Calculated properties

B3LYP-D4/C-PCM predicts that the second transition state in the aqueous oxidation of the Si-H bond of Si(SiH3)2(OH)-H (a cluster model of silicon) by peracetic acid (3 further explicit waters, etchant at 1 mol/L, multistep oxidation; at this point: 2 H transfers) has a Si-H distance (bond to the leaving group) of 1.485 Å and a magnitude of the imaginary frequency of 380 cm-1.
transition-state theory on RPBE//r²SCAN+rVV10 gives the reaction SiH2Cl2 → SiH2Cl* + Cl* (dissociative adsorption) on clean Cu(111) (0.88 nm² simulation cell) (remark: r2SCAN+rVV10 missed its lab check on barriers) a log10 of the rate of crossing the barrier in s⁻¹ (from the gas at 1 Torr, per free site, 100 °C) of -13.8, a log10 of the rate of crossing the barrier in s⁻¹ (from the gas at 1 Torr, per free site, 200 °C) of -10.6, a log10 of the rate of crossing the barrier in s⁻¹ (from the gas at 1 Torr, per free site, 300 °C) of -8.5 and a log10 of the rate of crossing the barrier in s⁻¹ (from the gas at 1 Torr, per free site, 400 °C) of -7.0.
r2SCAN gives the γ-line for a rigid shift of 1/6[11$\bar{2}$] on the (111) plane of aluminum arsenide (F$\bar{4}$3m) (glide-set slip) (remark: not checked against measurements) a unstable stacking fault energy (relaxed only along the normal) of 1344 mJ/m², a fraction of the slip at the energy's maximum (relaxed only along the normal) of 0.5, a greatest restoring stress (relaxed only along the normal) of 18.87 GPa and a fault energy after the whole slip (relaxed only along the normal) of 26.7 mJ/m².
HSE06 gives substitutional Cl on the O site in freestanding SnO monolayer (remark: the same atoms are lower as another defect; such sites, shapes and spins missed their lab check) a height of the Cl atom above the sheet's outer atomic plane (charge 0) of 0.67 Å, a Bader charge of the Cl atom (charge 0) of -0.73 e, a net spin moment (charge -1) of 0.0 μB, a distance from the Cl atom to its nearest neighbour, Sn (charge -1) of 2.74 Å, a height of the Cl atom above the sheet's outer atomic plane (charge -1) of 0.55 Å and a Bader charge of the Cl atom (charge -1) of -0.71 e.
r2SCAN predicts that an O atom (bonded to 2 Ga and 1 Zn at 1.82 to 2.05 Å) in a-GaZnO (Ga:Zn = 1:2) (pristine structure from quench run 2) (remark: such values missed their lab check; a learned potential made the glass; the sign means little, as η is near 1) has a quadrupole coupling C_Q of ¹⁷O of 5.07 MHz and a field-gradient asymmetry η of 0.94.
r²SCAN+rVV10 on rescaled r²SCAN geometries predicts that vacancy-trapped nitrogen in aluminum (Fm$\bar{3}$m) (equilibrium vacancies, 1 bar NH$_3$ + 1 bar H$_2$, compound formation excluded) (remark: not checked against measurements; a site further from the vacancy may bind it more; beyond the dilute limit, so only a formal value) has a log10 of the solubility in N atoms per host atom (800 °C) of -0.1.
LDA gives (P, N) co-doped rutile TiO$_2$ with 2 P replacing Ti and 2 N replacing O in 8 formula units (lowest in energy of the configurations sampled, zero-stress C2 structure, undistorted rutile axes a ≤ b, monodomain at 0 K with strain held fixed) (remark: the same calculation in r2SCAN+rVV10 missed its lab check; the rutile cell is partly reconstructed; the cell is polar, so this may be a frozen ferroelectric's response; undoped rutile TiO2 comes out much too soft) a mean static permittivity of 35.2, a static permittivity along a of 26.8, a static permittivity along b of 26.8 and a static permittivity along c of 52.1.
r2SCAN gives an O atom (bonded to 4 Zn; 3.61 Å from the defect) at interstitial H (charge +1; as a hydroxyl; nearest metals Zn at 2.4 Å, Zn at 2.4 Å, Zn at 2.4 Å, Zn at 2.5 Å and Zn at 2.5 Å) in a-InZnO (In:Zn = 1:5) (remark: not checked against measurements; a learned potential made the glass; without the cell's charged background, about 0.2 eV higher per unit of positive charge; with the core hole its sign may differ) an initial-state O 1s binding-energy shift (relative to its element's mean in the defect-free film) of 0.22 eV and an initial-state O 1s binding-energy shift (relative to the same atom without the defect) of 0.05 eV.
r²SCAN on r²SCAN+rVV10 geometries predicts that a surface Ti atom (bonded to 8 Si, and to As of the adsorbate; level with the adsorbate-free surface's top heavy atom) beside intact adsorbed AsH3 on bare C54-TiSi2(001) (coverage 0.64 per nm²) (remark: the thin slab distorts; the surface is metastable, as it has a lower form; at best metastable, as a reacted form is lower) has a Bader charge of Ti (ground state) of 1.24 e and a Bader charge of Ti (with the core hole, counting its charge) of 0.82 e.
r²SCAN+rVV10 predicts that the reaction AsH2C(CH3)3(g) → AsHC(CH3)3* + H* (dissociative adsorption; AsHC(CH3)3 goes to the Si atom and H to the Ge atom) at neighbouring atoms of two dimers in one row (bare Si and bare Ge) on clean silicon (001) surface with a 2×1 reconstruction (2.36 nm² simulation cell) has a zero-point correction to the activation barrier (from the adsorbed state) of -0.10 eV, a zero-point correction to the transition-state energy (relative to the separated reactants) of -0.07 eV and a zero-point correction to the adsorption energy before reaction of 0.03 eV.
B3LYP-D4/C-PCM gives the intermediate in the aqueous cleavage of the Al-O bond of Al(OH)F(H2O)-OAl(OH)2(H2O) (a cluster model of Al2O3) by H3PO4 (3 further explicit waters, etchant at 1 mol/L, a path on which the metal first binds the new group; at this point: with the bond whole and a new group other than water on the metal) a Al-O distance (bond to the leaving group) of 1.892 Å.
PBE0-D3(BJ)//ωB97X-D3(BJ) gives gaseous CuF (name: copper monofluoride) (remark: not checked against measurements) a vertical electron affinity of 1.31 eV, an adiabatic electron affinity of 1.33 eV and an anion vertical detachment energy of 1.45 eV.
scalar-relativistic r²SCAN gives the Ru–Lu pair (neutral atoms, isolated) (lowest-energy electronic state found) a highest occupied orbital energy (1.4 Å apart) of -3.14 eV, a highest occupied orbital energy (1.5 Å apart) of -3.35 eV, a highest occupied orbital energy (1.6 Å apart) of -3.58 eV, a highest occupied orbital energy (1.8 Å apart) of -3.82 eV and a highest occupied orbital energy (2 Å apart) of -4.30 eV.
ωB97M-V//r²SCAN+rVV10 with a CCSD(T) cluster correction predicts that the etch step (*O)2SiF2 + HF(g) + H2O(g) → (*O)SiF3 + *OH + H2O(g) (HF breaking the Si-O back bond, with H2O as the proton's relay; once the site has reacted with 1 HF) on OH-terminated a-SiO$_2$, 4.1 OH/nm² (initial bond lengths at one Si site: Si–F 1.57 and 1.57 Å, Si–O 1.61 and 1.61 Å, cell area 1.45 nm²) (remark: not checked against measurements; one patch of a glass that a learned potential made; one site of one small amorphous model; the surface is metastable, as it has a lower form) has a co-adsorption energy of both molecules before reaction (negative if bound) of -1.21 eV, a reaction energy (from the separated reactants to the separated products) of -0.55 eV, a reaction energy (from the separated reactants to the adsorbed products, before desorption) of -1.27 eV and a desorption energy of the gaseous product of 0.71 eV.
HSE06 on r²SCAN geometries predicts that a Zn atom (bonded to 4 O; 2.66 Å from the defect) at interstitial H (charge -1; as H on metal; nearest metals Ga at 1.6 Å, In at 2.3 Å, Zn at 2.7 Å, Ga at 3.0 Å and Ga at 3.0 Å) in low-density a-InGaZnO$_4$ (ρ = 4.75 g/cm³) (remark: such values missed their lab check; a learned potential made the glass; usually not the lowest form at this charge; includes a lasting rearrangement of the glass) has a quadrupole coupling C_Q of ⁶⁷Zn of -15.4 MHz.
r²SCAN+rVV10 predicts that brookite TiO2 with 2 Mg for Ti and 2 O vacancies in 8 formula units (most stable of the configurations tested, unstressed, P21 space group) (remark: not checked against measurements; the brookite cell is partly reconstructed; the brookite cell's phonons weren't tested) has a shortest lattice constant of 5.140 Å, a middle lattice constant of 5.290 Å, a longest lattice constant of 10.037 Å, a volume per formula unit of 33.40 Å³ and a largest displacement from an ideal site of 1.15 Å.
PBE0-D3(BJ)//ωB97X-D3(BJ) gives the gas-phase dissociation SnMe3(OSiMe3) → SnMe3 + OSiMe3 (remark: not checked against measurements) a bond dissociation energy at 0 K of 4.17 eV.
HSE06 predicts that a Ni substitutional on Si (NiSi) in disilicon dinitride oxide (Cmc2$_1$) (remark: this method missed its lab check) has a highest stable charge of 1 e and a lowest stable charge of -2 e.
ωB97M-V without VV10//ωB97X-D3(BJ) gives gaseous Ta(O)H(OiPr)2 (name: hydridodiisopropoxooxotantalum) a dipole moment of 2.84 D.
RPBE predicts that a Ga dangling bond (backed by two As and one O) near the interface of Al2O3 on cation-terminated In0.5Ga0.5As(001) (0.5 Å into the In0.5Ga0.5As from interface 2, the lower cation-terminated (001) face of In0.5Ga0.5As against Al2O3, total charge 0, reaction: Ga-H → H in one of that atom's back bonds) (remark: one path at one site in one model; the bonds that change differ from those named; not checked against measurements) has a forward barrier of 1.38 eV, a reverse barrier of 0.90 eV and a reaction energy (final less initial state) of 0.48 eV.
DD-r²SCAN predicts that a Sr substitutional on Hf (SrHf) in monoclinic hafnia (P2$_1$/c) (total magnetic moment 2 μB for q = +2 and 1 μB for q = +1, metastable configuration at q = +1) (remark: such values missed their lab check) has a vertical emission energy if radiative (electron capture at charge +2) of 4.17 eV.
PBE0-D3(BJ) predicts that the gas-phase reaction Mo(NtBu)2(OEt)2 → Mo(NtBu)2(OEt) + OEt has a Mo-O distance to the leaving ligand in the reactant of 1.889 Å, a total Wiberg-Mayer bond order to the leaving ligand of 0.80, a relaxed force constant of the bond that breaks of 357 N/m, a Bader charge on the leaving ligand in the reactant of -0.56 e and an electronic dissociation energy to unrelaxed fragments of 409 kJ/mol.
r²SCAN-D4/SMD//B3LYP-D4 gives the aqueous cleavage of the Si-C bond of SiF3-CH2SiH3 (a cluster model of SiC or SiCO) by F⁻ (3 further explicit waters, etchant at 1 mol/L, an alternative to the lowest path found, associative path) (remark: this method missed its lab check; rough, as a constrained structure stands in for a saddle) a Gibbs energy barrier at 25 °C (largest rise from the reactants or any minimum reached first) of 113.2 kJ/mol.
r²SCAN+rVV10 predicts that the rutile polymorph of TiO$_2$ ((100) film strained 50% of the way to the lattice of RuO2, space group Pnn2, the ideal rutile cell's axes) (remark: not checked against measurements) has a lattice constant a of 4.563 Å, a lattice constant b of 4.525 Å, a lattice constant c of 3.028 Å and a volume per formula unit of 31.26 Å³.